Calculated properties

Si(100)-(2×1) with H-Si-Si-H surface dimers (one H per dimer atom), reaction Si-H* + MoO2(acac)2 → Si-(MoO2(acac)2·H)* (MoO2(acac)2 = bis(acetylacetonato)dioxomolybdenum), 2.36 nm² cell; HSE06-D3(BJ)//r2SCAN+rVV10 (remark: r2SCAN+rVV10 missed its lab check on barriers; a spin crossing wasn't calculated; the path was followed in a higher electronic state); activation barrier from the adsorbed state: 1.14 eV; saddle-point energy relative to the isolated reactants: 0.12 eV
Si₃N₄ (amorphous, 4.3 F and 4.3 NH per nm² of surface), reaction N-H* + Ru(dmbd)(CO)3 → N-Ru(CO)3(dmbd·H)* (Ru(dmbd)(CO)3 = tricarbonyl(2,3-dimethylbutadiene)ruthenium), 1.16 nm² cell; rev-vdW-DF2//r2SCAN+rVV10 (remark: r2SCAN+rVV10 missed its lab check on barriers; its edge-sharing tetrahedra may be unusually reactive; one patch of a glass that a learned potential made; the slab has a lower form); activation barrier from the adsorbed state: 1.89 eV; saddle-point energy relative to the isolated reactants: 1.20 eV
amorphous HfO₂ with 6.7 OH per 100 Å² of surface, reaction O-H* + Hf(OiPr)4 → O-Hf(OiPr)3* + iPrOH (Hf(OiPr)4 = tetraisopropoxohafnium) at a full inhibitor layer of bis(dimethylamino)dimethylsilane (bound by SiMe2(NMe2)2 + H* → SiC4H12N* + C2H7N; 1.7 per nm²), less one molecule per cell,, 1.19 nm² cell; ωB97M-V//r2SCAN+rVV10 (remark: not checked against measurements; crowded by its periodic images; one patch of a glass that a learned potential made); activation barrier from the adsorbed state: 0.36 eV
amorphous WO3 with 4.1 OH per nm² (a model of tungsten's native oxide), carrying the product of MoO2(acac)2 → MoO2(acac)* + acac*, reaction MoO2(acac)* + H2 → (MoO2(acac)·H2)* (with its H-H bond parted), 1.46 nm² cell; r2SCAN+rVV10 (remark: not checked against measurements; a spin crossing wasn't calculated; one patch of a glass that a learned potential made; the path was followed in a higher electronic state; the precursor's own reaction is doubtful); activation barrier from the adsorbed state: 1.64 eV; saddle-point energy relative to the isolated reactants: 1.57 eV
NH₂-functionalized α-cristobalite SiO₂(101) (4.9 groups nm⁻²), reaction N-H* + Hf(MeCp)2Me(OMe) → N-Hf(MeCp)2(OMe)* + CH4 (Hf(MeCp)2Me(OMe) = methoxo(methyl)bis(methylcyclopentadienyl)hafnium), 1.63 nm² cell; HSE06-D3(BJ)//r2SCAN+rVV10 (remark: r2SCAN+rVV10 missed its lab check on barriers; the slab has a lower form; the surface is metastable, as it has a lower form); activation barrier from the adsorbed state: 1.42 eV; saddle-point energy relative to the isolated reactants: 0.38 eV
hydroxylated (1̄11) surface of monoclinic ZrO₂, with 4.5 bridging OH groups per nm², reaction O-H* + Mo(cht)(CO)3 → O-Mo(CO)3(cht·H)* (Mo(cht)(CO)3 = tricarbonyl(cycloheptatriene)molybdenum), 1.33 nm² cell; r2SCAN+rVV10 (remark: this method missed its lab check on barriers; a lower, reacted state exists; includes a rearrangement of the surface); activation barrier from the adsorbed state: 0.69 eV
Ru(0001) (clean surface), reaction C5H9O2* + H2O → tBuCOOH + OH* at a full inhibitor layer of pivalic acid (bound by tBuCOOH → C5H9O2* + ½ H2; 3.8 per nm²), 1.57 nm² cell; r2SCAN+rVV10 (remark: this method missed its lab check on layers' densities and losses); activation barrier from the adsorbed state: 0.86 eV; saddle-point energy relative to the isolated reactants: -0.24 eV; reaction energy before product desorption, relative to the separated reactants: -0.24 eV; reaction energy from the separated reactants to the separated products: 1.08 eV; overall reaction energy, separated reactants to separated products (annealed surface): 0.81 eV; byproduct desorption energy, E_des: 1.33 eV
Cu₂O(100) bearing 5.6 bridging OH per nm², as a model of copper's native oxide, with the product of MoO₂Br₂ reacting at O-H* to give O-MoO₂Br* and HBr, reaction MoO2Br* + H2 → MoHOBr(OH)*, 1.43 nm² cell; optB88-vdW//r2SCAN+rVV10 (remark: not checked against measurements; a lower path may exist; the path was followed in a higher electronic state); activation barrier from the adsorbed state: 1.59 eV; saddle-point energy relative to the isolated reactants: 1.47 eV
amorphous MoO3 with 4.1 OH per nm² (a model of molybdenum's native oxide), carrying the product of MoOCl4 → MoOCl3* + Cl*, reaction MoOCl3* + H2 → MoHCl3(OH)*, 1.46 nm² cell; optB88-vdW//r2SCAN+rVV10 (remark: not checked against measurements; one patch of a glass that a learned potential made; the precursor's own reaction is doubtful); activation barrier from the adsorbed state: 2.27 eV; saddle-point energy relative to the isolated reactants: 2.24 eV; reaction energy before product desorption, relative to the separated reactants: 1.15 eV
bare Cu(111), reaction Rh(acac)3 → Rh(acac)2* + acac* (Rh(acac)3 = tris(acetylacetonato)rhodium), 1.48 nm² cell; r2SCAN+rVV10 (remark: this method missed its lab check on barriers; a lower, reacted state exists); activation barrier from the adsorbed state: 0.65 eV
(2×1)-O/Mo(110) with 1/2 ML of O at 3-fold sites, reaction MoO2Cl2 → MoOCl2* + O*, 1.12 nm² cell; rev-vdW-DF2//r2SCAN+rVV10 (remark: r2SCAN+rVV10 missed its lab check on barriers; a bond of the adsorbed molecule is much longer than in the gas; a higher saddle may lie on the way); activation barrier from the adsorbed state: 0.29 eV
bare Ir(111), reaction SiC5H14N* → SiC4H12N* + CH* + H* at a full inhibitor layer of (dimethylamino)trimethylsilane (bound by SiMe3(NMe2) → SiC5H14N* + ½ H2; 1.9 per nm²), 1.59 nm² cell; optB88-vdW//r2SCAN+rVV10 (remark: r2SCAN+rVV10 missed its lab check on layers' densities and losses); activation energy E_a: 0.57 eV
bare β-Mo2N(001), reaction MoO2Cl2 → MoO2Cl* + Cl*, 1.44 nm² cell; RPBE//r2SCAN+rVV10 (remark: r2SCAN+rVV10 missed its lab check on barriers; its electronic state is in doubt; r2SCAN+rVV10's magnetism here may be an artefact; the slab has a lower form); activation barrier from the adsorbed state: 0.39 eV; saddle-point energy relative to the isolated reactants: -2.88 eV
Ge(100)-(2×1) with H-Ge-Ge-H surface dimers (one H per dimer atom), reaction MoF6 → MoF5* + F*, 1.28 nm² cell; rev-vdW-DF2//r2SCAN+rVV10 (remark: r2SCAN+rVV10 missed its lab check on barriers; a structure isn't fully relaxed; an electron probably moves on adsorption; its electronic state is in doubt); activation barrier from the adsorbed state: 1.80 eV
(2×1)-reconstructed Si₀.₅Ge₀.₅(100) with each dimer atom capped by one H, reaction Si-H* + MoO2Cl2 → Si-(MoO2Cl2·H)*, 1.22 nm² cell; HSE06-D3(BJ)//r2SCAN+rVV10 (remark: r2SCAN+rVV10 missed its lab check on barriers; one random arrangement of the alloy); activation barrier from the adsorbed state: 0.67 eV; saddle-point energy relative to the isolated reactants: 0.01 eV
bare TiN(100), reaction [C5H7O2]* + RuCpEt(CO)2 → Et* + [C5H7O2]Ru(C5H5)(CO)2* (RuCpEt(CO)2 = dicarbonyl(cyclopentadienyl)(ethyl)ruthenium) at a full inhibitor layer of acetylacetone (enol) (bound by Hacac → C5H7O2* + ½ H2; 3.4 per nm²), 1.78 nm² cell; optB88-vdW//r2SCAN+rVV10 (remark: not checked against measurements; from a constrained structure, not a true saddle; its electronic state is in doubt); activation barrier from the adsorbed state: 4.91 eV
hydroxylated (0001) surface of wurtzite ZnO with 5.6 bridging OH groups per nm², reaction MoF6 → MoF5* + F*, 1.08 nm² cell; rev-vdW-DF2//r2SCAN+rVV10 (remark: r2SCAN+rVV10 missed its lab check on barriers; includes a rearrangement of the surface; other bonds change too; the polar slab has an unscreened field); activation barrier from the adsorbed state: 0.20 eV
Co(0001) (clean surface), reaction Si(nPr)(OMe)3 → C6H15O3Si* + H* (by C-H scission; Si(nPr)(OMe)3 = trimethoxy(propyl)silane), 1.47 nm² cell; rev-vdW-DF2//r2SCAN+rVV10 (remark: r2SCAN+rVV10 missed its lab check on barriers); activation barrier from the adsorbed state: 0.79 eV; saddle-point energy relative to the isolated reactants: -0.37 eV
amorphous Al2O3 with 7.2 OH per nm², reaction GeCl4 → GeCl3* + Cl* (with one of the surface's OH pulled off it and onto the Ge, so that the unit has no bond to the surface), 1.11 nm² cell; rev-vdW-DF2//r2SCAN+rVV10 (remark: r2SCAN+rVV10 missed its lab check on barriers; a lower path may exist; includes a surface proton's move; one patch of a glass that a learned potential made; the saddle may be that of another motion; the slab has a lower form); activation barrier from the adsorbed state: 0.82 eV
OH-terminated wz-CoO(0001), 5.7 bridge-bonded OH per nm², a model for cobalt's native oxide, reaction C2H5O* + H2 → EtOH + H* at a full inhibitor layer of ethanol (bound by EtOH + OH* → C2H5O* + H2O; 5.7 per nm²), 1.40 nm² cell; optB88-vdW//r2SCAN+rVV10 (remark: r2SCAN+rVV10 missed its lab check on layers' densities and losses; includes a rearrangement of the surface; the reference surface relaxed to a lower form; this method nearly closes the oxide's gap); activation barrier from the adsorbed state: 0.57 eV
bare W(110), reaction C2F3O* + H2 → C2HF3O + H* at a full inhibitor layer of CF3COOH (bound by CF3COOH → C2OF3* + O* + ½ H2; 3.4 per nm²), 1.48 nm² cell; optB88-vdW//r2SCAN+rVV10 (remark: r2SCAN+rVV10 missed its lab check on layers' densities and losses); activation barrier from the adsorbed state: 0.09 eV; saddle-point energy relative to the isolated reactants: 0.11 eV; max ΔE‡ from a minimum on the path: 1.06 eV; reaction energy before product desorption, relative to the separated reactants: -0.34 eV; reaction energy from the separated reactants to the separated products: 1.66 eV; byproduct desorption energy, E_des: 2.00 eV
a-TiO₂ at 4.1 OH nm⁻² with surface-bound O-MoO₂(acac)* from the MoO₂(acac)2 + O-H* ligand-exchange step with Hacac elimination, reaction MoO2(acac)* + H2 → MoHO(OH)(acac)*, 1.46 nm² cell; rev-vdW-DF2//r2SCAN+rVV10 (remark: not checked against measurements; one patch of a glass that a learned potential made; the precursor's own reaction is doubtful); activation barrier from the adsorbed state: 1.94 eV; saddle-point energy relative to the isolated reactants: 1.85 eV; reaction energy with the products still adsorbed and the surface annealed, referenced to the separated reactants: 0.89 eV
bare c-TaN(100) (distorted), reaction [C5H4N]* + HfCl4 → Cl* + [C5H4N]HfCl3* at a full inhibitor layer of pyridine (bound by pyridine → C5H4N* + ½ H2; 5.2 per nm²), 1.54 nm² cell; r2SCAN+rVV10 (remark: not checked against measurements; from a constrained structure, not a true saddle; its electronic state is in doubt; the ideal slab's distortion is peculiar to this cell; the reference layer relaxed to a lower form); activation barrier from the adsorbed state: 3.89 eV
amorphous InGaZnO₄ with 6.9 OH per 100 Å² of surface, reaction MoOCl4 → MoOCl3* + Cl*, 1.16 nm² cell; r2SCAN+rVV10 (remark: this method missed its lab check on barriers; a higher saddle may lie on the way; includes a rearrangement of the surface; one patch of a glass that a learned potential made; other bonds change too; the adsorbed molecule has a nearly broken bond; the slab has a lower form); activation barrier from the adsorbed state: 0.51 eV